RbCaCoH6 (F-43m) by r²SCAN shifted to the HSE06 gap → refractive index at long wavelengths 1.81, electronic permittivity 3.27, refractive index at 589 nm 1.84, Abbe number 33, onset of direct absorption at 1 per μm 4.49 eV, theoretical onset above band gap 0.21 eV
CsLaCdO$_3$ (P2$_1$/m, no. 11) by r²SCAN shifted to the HSE06 gap → refractive index at long wavelengths 1.87, electronic permittivity 3.50, refractive index at 589 nm 1.92, birefringence at long wavelengths 0.148, birefringence at 589 nm 0.168, Abbe number 24
C$_{17}$H$_{20}$O$_2$ (P-1, no. 2) by r²SCAN+rVV10 shifted to the HSE06 gap → refractive index at long wavelengths 1.78, electronic permittivity 3.16, refractive index at 589 nm 1.84, birefringence at long wavelengths 0.396, birefringence at 589 nm 0.489, Abbe number 17
RbKPtC$_2$ (P3m1, no. 156) by r²SCAN shifted to the HSE06 gap → refractive index at long wavelengths 2.52, electronic permittivity 6.35, refractive index at 589 nm 2.89, birefringence at long wavelengths 1.482, birefringence at 589 nm 2.331, onset of direct absorption at 1 per μm 1.73 eV
YTiTaO$_6$ (yttrium titanium tantalate) (P2$_1$/c, no. 14) by r²SCAN shifted to the HSE06 gap → refractive index at long wavelengths 2.11, electronic permittivity 4.46, refractive index at 589 nm 2.16, birefringence at long wavelengths 0.094, birefringence at 589 nm 0.105, Abbe number 33
Cs$_2$LiMnCl$_6$ (C2/m, no. 12) by r²SCAN+U+rVV10 shifted to the HSE06 gap → refractive index at long wavelengths 1.84, electronic permittivity 3.38, refractive index at 589 nm 1.73, birefringence at long wavelengths 0.132, birefringence at 589 nm 0.413, onset of direct absorption at 1 per μm 1.75 eV
KSrTbBr$_6$ (P-31c, no. 163) by r²SCAN+rVV10 shifted to the HSE06 gap → refractive index at long wavelengths 1.73, electronic permittivity 2.99, refractive index at 589 nm 1.76, birefringence at long wavelengths 0.014, birefringence at 589 nm 0.015, Abbe number 32
Rb$_2$In$_4$O$_7$ (P-31m, no. 162) by r²SCAN shifted to the HSE06 gap → refractive index at long wavelengths 1.90, electronic permittivity 3.63, refractive index at 589 nm 1.96, birefringence at long wavelengths 0.050, birefringence at 589 nm 0.059, Abbe number 19